Calculations on a •C≡Si_3 centre near the polar-face 4H-SiC/SiO<sub>2</sub> interface (0.8 Å into the 4H-SiC from interface 2, the C face, (000-1), of 4H-SiC against SiO2, total charge 0, reaction: C-H + HF → C-F + H2) with RPBE + transition-state theory with a kT/h prefactor (remark: one path at one site in one model; not checked against measurements) yield a log10 k<sub>f</sub> (k<sub>f</sub> in s⁻¹, ZPE-corrected) at 125 °C of -52.2, a log10 k<sub>f</sub> (k<sub>f</sub> in s⁻¹, ZPE-corrected) at 400 °C of -25.4, a log10 k<sub>r</sub> (s⁻¹, ZPE-corrected, T = 125 °C) of -27.0 and a log10 k<sub>r</sub> (s⁻¹, ZPE-corrected, T = 400 °C) of -10.4.
Calculations on near-interface V_O, SiO<sub>2</sub> on the polar faces of GaN (0.7 Å into the amorphous SiO2 from interface 1, the Ga face, (0001), of GaN against SiO2, total charge 0, reaction: the O vacancy + H2 → 2 H on its cations) with HSE06 + transition-state theory with a kT/h prefactor (remark: one path at one site in one model; not checked against measurements) yield a log10 k<sub>f</sub> (k<sub>f</sub> in s⁻¹, ZPE-corrected) at 125 °C of 8.2, a log10 k<sub>f</sub> (k<sub>f</sub> in s⁻¹, ZPE-corrected) at 400 °C of 10.4, a log10 k<sub>r</sub> (s⁻¹, ZPE-corrected, T = 125 °C) of -8.1 and a log10 k<sub>r</sub> (s⁻¹, ZPE-corrected, T = 400 °C) of 0.7.
With RPBE + transition-state theory with a kT/h prefactor, we obtain for DB_Si (Ge2Si back-bond configuration) near the Si<sub>0.75</sub>Ge<sub>0.25</sub>(001)/SiO<sub>2</sub>/HfO<sub>2</sub> interface (Si<sub>0.75</sub>Ge<sub>0.25</sub> at the in-plane lattice constant of Si) (0.6 Å into the Si0.75Ge0.25 from interface 4, the lower (001) face of Si0.75Ge0.25 against SiO2, total charge 0, reaction: Si-H + HF → Si-F + H2) (remark: one path at one site in one model; not checked against measurements) a log10 k<sub>f</sub> (k<sub>f</sub> in s⁻¹, ZPE-corrected) at 125 °C of -4.3 and a log10 k<sub>f</sub> (k<sub>f</sub> in s⁻¹, ZPE-corrected) at 400 °C of 3.0.
With r2SCAN+rVV10 + transition-state theory with a kT/h prefactor, we obtain for a Si dangling bond (backed by three Si, a centre of the Pb family) near the interface of Si(001)/Si<sub>2</sub>N<sub>2</sub>O interface (0.8 Å into the Si from interface 1, total charge 0, reaction: Si-H + H′2 → Si-H′ + HH′) (remark: one path at one site in one model; the same calculation in HSE06 missed its lab check) a log10 k<sub>f</sub> (k<sub>f</sub> in s⁻¹, ZPE-corrected) at 125 °C of -16.4, a log10 k<sub>f</sub> (k<sub>f</sub> in s⁻¹, ZPE-corrected) at 400 °C of -4.2, a log10 k<sub>r</sub> (s⁻¹, ZPE-corrected, T = 125 °C) of -17.7 and a log10 k<sub>r</sub> (s⁻¹, ZPE-corrected, T = 400 °C) of -4.9.
With HSE06 + transition-state theory with a kT/h prefactor, we obtain for an O₂Si≡Si• centre near the SiO<sub>2</sub>/Si(110) interface (1.4 Å into the amorphous SiO2 from interface 1, total charge +1, reaction: Si-H + H in a bond of the channel → bare Si + H2) (remark: one path at one site in one model; this method missed its lab check) a log10 k<sub>f</sub> (k<sub>f</sub> in s⁻¹, ZPE-corrected) at 125 °C of -3.8, a log10 k<sub>f</sub> (k<sub>f</sub> in s⁻¹, ZPE-corrected) at 400 °C of 3.3, a log10 k<sub>r</sub> (s⁻¹, ZPE-corrected, T = 125 °C) of -1.6 and a log10 k<sub>r</sub> (s⁻¹, ZPE-corrected, T = 400 °C) of 4.5.
With HISS + transition-state theory with a kT/h prefactor, we obtain for near-interfacial V_O in an amorphous HfO<sub>2</sub>/In<sub>3</sub>GaZn<sub>2</sub>O<sub>8</sub> bilayer, both layers amorphous (1.2 Å into the amorphous In3GaZn2O8 from interface 1, total charge +2, reaction: H in the O vacancy + H on a nearby anion → the vacancy + H2) (remark: one path at one site in one model; the H2 is bound to the site; not checked against measurements) a log10 k<sub>f</sub> (k<sub>f</sub> in s⁻¹, ZPE-corrected) at 125 °C of -20.8 and a log10 k<sub>f</sub> (k<sub>f</sub> in s⁻¹, ZPE-corrected) at 400 °C of -6.8.
Calculations on near-interfacial V_O in an amorphous Al<sub>2</sub>O<sub>3</sub>/InGaZnO<sub>4</sub> bilayer, both layers amorphous (1.4 Å into the amorphous Al2O3 from interface 2, total charge +2, reaction: H in the O vacancy + H on a nearby anion → the vacancy + H2) with HSE06 + transition-state theory with a kT/h prefactor (remark: one path at one site in one model; the start differs between HSE06 and r2SCAN; not checked against measurements) yield a log10 k<sub>f</sub> (k<sub>f</sub> in s⁻¹, ZPE-corrected) at 125 °C of -3.7 and a log10 k<sub>f</sub> (k<sub>f</sub> in s⁻¹, ZPE-corrected) at 400 °C of 3.3.
With r2SCAN+rVV10 + transition-state theory with a kT/h prefactor, we obtain for a dangling bond on an As atom back-bonded to one As, one Ga and one In, near the interface between Al<sub>2</sub>O<sub>3</sub> and In<sub>0.5</sub>Ga<sub>0.5</sub>As(001) terminated by As (1.3 Å into the In0.5Ga0.5As from interface 1, the upper As-terminated (001) face of In0.5Ga0.5As against Al2O3, total charge 0, reaction: As• + H2 → As-H + H) (remark: one path at one site in one model; the released atom ends up bonded, not free; the reactants have a lower arrangement; not checked against measurements) a log10 k<sub>f</sub> (k<sub>f</sub> in s⁻¹, ZPE-corrected) at 125 °C of 2.6 and a log10 k<sub>f</sub> (k<sub>f</sub> in s⁻¹, ZPE-corrected) at 400 °C of 7.0.
With r2SCAN + transition-state theory with a kT/h prefactor, we obtain for a Ge dangling bond (backed by three Ge) near the interface of HfO2 on Ge(001) (0.7 Å into the Ge from interface 2, the lower (001) face of Ge against HfO2, total charge 0, reaction: Ge• + H2 → Ge-H + H) (remark: one path at one site in one model; the released atom ends up bonded, not free; an end point may not be fully relaxed; more than one step, with one saddle converged; not checked against measurements) a log10 k<sub>f</sub> (k<sub>f</sub> in s⁻¹, ZPE-corrected) at 125 °C of 3.8 and a log10 k<sub>f</sub> (k<sub>f</sub> in s⁻¹, ZPE-corrected) at 400 °C of 7.8.
With HISS + transition-state theory with a kT/h prefactor, we obtain for a regular O atom near the interface of amorphous SiO2 on β-Ga2O3(-201) (1.2 Å into the β-Ga2O3 from interface 2, total charge +1, reaction: O-H → H on another O, sought towards the channel's middle) (remark: one path at one site in one model; not checked against measurements) a log10 k<sub>f</sub> (k<sub>f</sub> in s⁻¹, ZPE-corrected) at 125 °C of 2.8, a log10 k<sub>f</sub> (k<sub>f</sub> in s⁻¹, ZPE-corrected) at 400 °C of 7.2, a log10 k<sub>r</sub> (s⁻¹, ZPE-corrected, T = 125 °C) of -1.0 and a log10 k<sub>r</sub> (s⁻¹, ZPE-corrected, T = 400 °C) of 4.9.
Calculations on an N dangling bond (backed by two Si and one Ga) near the interface of Si<sub>3</sub>N<sub>4</sub> on the polar faces of Al<sub>0.25</sub>Ga<sub>0.75</sub>N (1.4 Å into the amorphous Si3N4 from interface 1, the metal face, (0001), of Al0.25Ga0.75N against Si3N4, total charge 0, reaction: N• + H2 → N-H + H) with HISS + transition-state theory with a kT/h prefactor (remark: one path at one site in one model; the dangling bond's spin starts on another atom; an end point may not be fully relaxed; not checked against measurements) yield a log10 k<sub>f</sub> (k<sub>f</sub> in s⁻¹, ZPE-corrected) at 125 °C of 4.4, a log10 k<sub>f</sub> (k<sub>f</sub> in s⁻¹, ZPE-corrected) at 400 °C of 8.1, a log10 k<sub>r</sub> (s⁻¹, ZPE-corrected, T = 125 °C) of 4.2 and a log10 k<sub>r</sub> (s⁻¹, ZPE-corrected, T = 400 °C) of 8.0.
With r2SCAN + transition-state theory with a kT/h prefactor, we obtain for an Si2=N• dangling bond near the Si<sub>3</sub>N<sub>4</sub>/polar GaN interfaces (2.7 Å into the amorphous Si3N4 from interface 1, the Ga face, (0001), of GaN against Si3N4, total charge 0, reaction: N-H + H′2 → N-H′ + HH′) (remark: one path at one site in one model; the bonds that change differ from those named; more than one step, with one saddle converged; not checked against measurements) a log10 k<sub>f</sub> (k<sub>f</sub> in s⁻¹, ZPE-corrected) at 125 °C of 10.9, a log10 k<sub>f</sub> (k<sub>f</sub> in s⁻¹, ZPE-corrected) at 400 °C of 12.0, a log10 k<sub>r</sub> (s⁻¹, ZPE-corrected, T = 125 °C) of -3.5 and a log10 k<sub>r</sub> (s⁻¹, ZPE-corrected, T = 400 °C) of 3.4.